At the rev-vdW-DF2 level, Ni(tmeda)Cl adsorbed on Al-terminated NiAl(100) (tmeda: tetramethylethylenediamine) shows a d(C–C) in the adsorbate of 1.52 Å and a Ni–Cl bond length in the adsorbate of 2.47 Å.

According to r2SCAN on PBEsol geometries, Ta randomly substituted for Zr in ZrN (space group Fm-3m) (6% of Zr sites, equivalent to 2.9 per 100 total lattice sites) has an approx. Zr share of PDOS(E_F) of 75 %, an approx. N share of PDOS(E_F) of 17 % and an approx. Ta share of PDOS(E_F) of 8 %.

At the RPBE//rev-vdW-DF2 level, the reaction of gaseous MoF5 with 13/4 SiH3N(CH3)2(g) to give solid MoSi2, 5/4 SiF4(g), 13/4 HN(CH3)2(g) and 13/4 H2(g) (remark: this method missed its lab check, putting depositions too far uphill) shows a ΔE_el for the reaction of -6.32 eV, a reaction Gibbs energy at 200 °C with all gaseous species at partial pressures of 1 bar of -7.69 eV, a reaction Gibbs energy at 300 °C with all gaseous species at partial pressures of 1 bar of -7.99 eV and a reaction Gibbs energy at 400 °C with all gaseous species at partial pressures of 1 bar of -8.30 eV.

According to harmonic transition-state theory on rev-vdW-DF2, the reaction TiCpCl3* + SiI3* → TiCpCl2* + SiClI3* on Si/Ti-terminated Ti5Si3(0001) (remark: this method missed its lab check on barriers; the program warned about an electronic state; an adsorbate's ring lies on the surface, and has nearly left its metal; an adsorbed state has a lower form, perhaps behind a barrier; a pose with a barely broken bond is lower; the path may rise further; a much lower path may exist; only an estimate, as no saddle converged; further bonds break past the saddle) has a log10 of the reverse reaction rate per site in s⁻¹ at unit coverages and 300 °C of 2.2.